DFT results

With GGA-PBE, we obtain for Ga₃P₂As (No. 119) a directionally averaged hole effective mass (harmonic mean) of 0.150 m_e, a G_H of 47.51 GPa, an E_Hill of 116.6 GPa, a C11 of 142.5 GPa and a C12 of 22.31 GPa.
Calculations on ordered Ge₀.₂₅Si₀.₇₅O₂ (No. 65) with rev-vdW-DF2 yield a directionally averaged hole effective mass (harmonic mean) of 1.340 m_e.